First-principles data

We ran DD-RSH-CAM with spin-orbit coupling on Ca4O9Ta2 [P-3c1, trigonal] and found that its computed lowest direct band-to-band transition energy minus band gap in DD-RSH-CAM is 0.00 eV.
When Na2Se2Zn [Ibam, orthorhombic] is calculated with DD-RSH-CAM with spin-orbit coupling, the computed lowest direct band-to-band transition energy minus band gap in DD-RSH-CAM is 0.00 eV.
When inverse spinel Mg2O4Ti [Imma, orthorhombic] is calculated with DD-RSH-CAM, the computed lowest direct band-to-band transition energy minus band gap in DD-RSH-CAM is 0.06 eV.
When Cs2S2O6 [P63mc] is calculated with DD-RSH-CAM with spin-orbit coupling, the computed lowest direct band-to-band transition energy minus band gap in DD-RSH-CAM is 0.00 eV.
We ran DD-RSH-CAM with spin-orbit coupling on Ba3O7Sr4 [R-3m, rhombohedral] and found that its computed lowest direct band-to-band transition energy minus band gap in DD-RSH-CAM is 0.00 eV.
When alpha-O7V2Zn2 is calculated with DD-RSH-CAM with spin-orbit coupling, the computed lowest direct band-to-band transition energy minus band gap in DD-RSH-CAM is 0.11 eV.
We ran DD-RSH-CAM with spin-orbit coupling on CdSe2Zn [P-4m2, tetragonal] and found that its computed lowest direct band-to-band transition energy minus band gap in DD-RSH-CAM is 0.00 eV.
When BaS4Sn3 [Pm, monoclinic] is calculated with DD-RSH-CAM with spin-orbit coupling, the computed lowest direct band-to-band transition energy minus band gap in DD-RSH-CAM is 0.00 eV.